Within HSE, Rb2SrCeO4 in P2/m is found to have a calculated least direct gap of 4.14 eV and a calculated band gap with spin-orbit coupling of 3.98 eV.
Within HSE, CsTlF3 in Fm-3m is found to have a calculated least direct gap of 3.90 eV, a calculated band gap with spin-orbit coupling of 3.30 eV and a calculated least direct gap with spin-orbit coupling of 3.89 eV.